First-principles data

Compound, Symmetry, System, Theory, Remark, Result
Pt2Cu3Ni3, Fmmm, -, MACE-MPA-0 (machine-learned potential), -, G_VRH 68.90 GPa; E_Hill 182.7 GPa; highest phonon frequency at q = 0 for the cell used in the calculation 254.7 1/cm; excess enthalpy over a mechanical mixture of Pm3̄m PtNi₃ and Pm3̄m PtCu₃ 40.48 meV per atom; Poisson's ratio (Hill) 0.326; polycrystalline longitudinal sound velocity 4.613 km/s
NbTiSSe₃, P3m1, -, HSE06+D3(BJ), -, N(E) within ~0.2 eV of E_F 0.354 states/eV per atom; G_VRH 30.97 GPa; E_Hill 78.66 GPa; elastic stiffness constant C11 171.0 GPa; elastic stiffness constant C12 53.43 GPa; elastic stiffness constant C13 14.73 GPa
Mg3Nb2O8, R-3m, -, r2SCAN+D3(BJ), -, total (electronic + ionic) dielectric constant 8.3
MgZn₂F₆, P3̄1m, at 12 GPa, DFT (r2SCAN), without LO-TO splitting, highest-frequency Γ mode without LO–TO splitting 552 1/cm
Al₄P₂AsSb, Pmm2, at 1.5 GPa, PBE0-1/3, -, calculated energy band gap 2.17 eV
Ag₂CuRu, I4̄m2, -, MS-PBEl, doubtful: it includes the strain energy of another functional's geometry, E_form 0.52 eV atom⁻¹
Ba4SnSiO8, Pm, -, DFT (r2SCAN), -, mean first-shell distance ⟨R⟩ for the O site 1.799 Å
Zr₄GeC₂As, P6̄m2, -, DFT-PBEsol, "doubtful: the average over energy may be far from the value at the Fermi level itself, and can even change the other way", N(E) within ~0.2 eV of E_F 0.367 states/eV per atom
Pd₅Au, P4/mmm, -, EAM (force field), -, lowest optical phonon frequency at Γ (imaginary shown as negative) 56.23 1/cm
ordered In₀.₅Ga₀.₅N, R3m, -, DFT-PBEsol, without LO-TO splitting, highest-frequency Γ mode without LO–TO splitting 682 1/cm
Li2MgZnH6, R3, -, DFT (r2SCAN), -, "orientationally averaged electronic relative permittivity ε_r,∞ 4.348; mean long-wavelength refractive index 2.085; birefringence n_∥ − n_⊥ relative to the optic axis 0.030"
In₃Al₃P₂Sb₄, P3m1, at 6 GPa, PET-OMAD-S (machine-learned potential), -, atomic volume 26.1 Å^3/atom
Ag₆Zn, C2/m, -, hybrid DFT (HSE06), -, E_form -0.02 eV atom⁻¹
Ag₄SrP₂, R3̄m, -, HISS, without LO-TO splitting, highest-frequency Γ mode without LO–TO splitting 242 1/cm
BaGaH5, F-43m, -, DFT (r2SCAN), -, lowest optical phonon frequency at Γ (imaginary shown as negative) 112.6 1/cm
ScHfZnCd, P4mm, on the lattice of ScHfZnIn, hybrid DFT (HSE06), -, calculated energy band gap 0.00 eV
Sc₃Zn₂Sn, P4/mmm, -, DFT-PBEsol, without LO-TO splitting, highest-frequency Γ mode without LO–TO splitting 223 1/cm
PtAl₄Ga, P4/mmm, -, hybrid DFT (HSE06), -, K_0 102 GPa
Sr₄HfPbO₈, P2/m, +6.75% shear strain between [001] and [010], MS-B86bl, -, strain energy E_s 13.16 meV per atom; τ_shear 3.962 GPa
LaPd₂Al, R3̄m, -, DFT-PBEsol, -, elastic stiffness constant C13 68.41 GPa; elastic stiffness constant C33 114.2 GPa; elastic stiffness constant C44 26.25 GPa; Poisson's ratio (Hill) 0.344; polycrystalline longitudinal sound velocity 4.189 km/s; polycrystalline shear wave velocity 2.045 km/s
TlAlPAs, P3m1, on the lattice of InAlPAs, DFT (r2SCAN), -, calculated minimum direct band gap 0.312 eV
Mg2SnPbPAs3, P1, -, LAK, -, m_e* 0.09 m_e
AuCuSn, Imm2, -, DFT-PBEsol, -, E_form -0.03 eV atom⁻¹
MgCd₂HgS₄, Pm, +2.4% uniaxial strain along [001], DFT (r2SCAN), -, "strain energy E_s 2.173 meV per atom; σ (uniaxial, tension positive) 1.196 GPa"
ordered Ba₀.₂₅Sr₀.₇₅O, Pm3̄m, -, HISS, -, lowest optical phonon frequency at Γ (imaginary shown as negative) 95.80 1/cm
GaB3As3Sb, P3m1, -, DFT-PBEsol, -, lowest optical phonon frequency at Γ (imaginary shown as negative) 60.94 1/cm
LaTi₂Ga₂, I4/mmm, -, DFT-PBEsol, -, "N(E) within ~0.2 eV of E_F 1.149 states/eV per atom; spin polarization near E_F 7.52 %; largest atomic spin magnetic moment 0.569 Bohr magnetons; Drude plasma energy ħω_p averaged over directions 3.678 eV; bare in-plane plasma frequency ω_p,ab 3.229 eV; c-axis Drude plasma frequency 4.441 eV"
NbW₂C, Cmcm, -, hybrid DFT (HSE06), -, lowest optical phonon frequency at Γ (imaginary shown as negative) 33.22 1/cm
Ta₃In, P4/mmm, -, SOGGA, -, calculated energy band gap 0.00 eV
CsNaHgTe₂, I4̄m2, -, DFT (r2SCAN), -, E_form -0.88 eV atom⁻¹
Y2ScInN4, P4mm, -1% biaxial strain in the (001) plane, DFT (r2SCAN), -, strain energy E_s 3.035 meV per atom; direction-averaged in-plane stress σ_ip (positive for tension) -3.436 GPa
InGaTlSb₃, Cc, -, hybrid DFT (HSE06), -, calculated energy band gap 0.00 eV